Crystal & Space group & Method & Result \\
\hline
tetragonal Al₂InZn₂ & I4/mmm & r2SCAN & unscreened Drude plasma energy 8.15 eV; unscreened plasma energy (minimum over polarisation directions) 5.56 eV; lowest-energy plasmon 12.74 eV; plasmonic quality factor −ε_1/ε_2 at 633 nm 0.62; α_s (opaque sample) 19 %; luminous transmittance of a 10 nm thick film 8 % \\
tetragonal NiZnGeO₄ & P4₁22 & r²SCAN+U shifted to the HSE06 gap & zero-frequency electronic refractive index 1.96; high-frequency dielectric constant 3.83; refractive index n (λ = 589 nm) 2.00; birefringence Δn at long wavelengths 0.001; double refraction for 589 nm light 0.001; ν_d 35 \\
tetragonal Ir₄Ru₄Co & I4/mmm & r2SCAN & average Bader volume of Co 10.0 Å3; average Bader volume of Ru 12.8 Å3; average Bader volume of Ir 15.2 Å3 \\
YPd6P4 & P-6m2 & r2SCAN & lightness in the CIE L*a*b* color space 72; a* 3; b* 7; C*_ab 8 \\
cubic ZnPtZrMg & F-43m & r2SCAN & modulus of rigidity 45.7 GPa; Young's modulus 123 GPa; Poisson coefficient 0.34; density 9.09 g/cm³; hydrostatic bulk modulus 128 GPa; Ranganathan–Ostoja-Starzewski anisotropy index 1.2 \\
orthorhombic Pd₂Hf & Cmcm & r2SCAN & imaginary part of the interband dielectric function at 0.5 eV 48; imaginary part of the interband dielectric function at 0.75 eV 31; imaginary part of the interband dielectric function at 1 eV 19; imaginary part of the interband dielectric function at 1.25 eV 13; imaginary part of the interband dielectric function at 1.5 eV 14; imaginary part of the interband dielectric function at 2 eV 17 \\
rhombohedral Y₈Si₃PTe₄ & R-3m & r²SCAN+rVV10 & bulk modulus K 70 GPa \\
tetragonal RhNiMgSc & P4mm & r2SCAN & unscreened Drude plasma energy 3.36 eV; unscreened plasma energy (minimum over polarisation directions) 2.76 eV; lowest-energy plasmon 12.19 eV; plasmonic quality factor −ε_1/ε_2 at 633 nm 0.64; α_s (opaque sample) 38 %; luminous transmittance of a 10 nm thick film 39 % \\
Sc7C5 & C2/m & r2SCAN & plasma energy 1.84 eV; Fermi-surface rms average of v_F 2.16 ×10⁵ m/s; figure of merit ρ_0λ 34.1 ×10⁻¹⁶ Ω m²; smallest principal plasma frequency 1.39 eV; maximum plasma frequency 2.31 eV; ρ × λ (best axis) 23.5 ×10⁻¹⁶ Ω m² \\
monoclinic FeCd₂Rb₃Cl₉ & C2/m & r²SCAN+U+rVV10 & valence-band separation E_v1 − E_v2 within the VBM spin channel 0.34 eV \\
Ca2AlGeAs & P21/m & r2SCAN & non-SOC r2SCAN band gap 0.17 eV \\
Ca3P2 & Ia-3 & r²SCAN+rVV10 & energy separation ΔE to the next valence band 0.00 eV \\
orthorhombic Ag₂SF & Imma & r2SCAN & bulk modulus K 84 GPa \\
Sc4ZrPd & P4/mmm & r2SCAN & closest Sc–Pd contact distance 2.84 Å; closest Sc–Zr contact distance 3.18 Å \\
Sc5Ni4Cu & P4/mmm & r2SCAN & width of the hyperbolic frequency range 0.00 eV; interband ε_2 averaged over 800–2500 nm 13 \\
Cs2SeS2 & Cmc21 & r²SCAN + spin-orbit coupling & VB spin splitting 9 meV; conduction-band spin splitting Δ_c 5 meV; spin-splitting coefficient α for conduction electrons 0.12 eV Å \\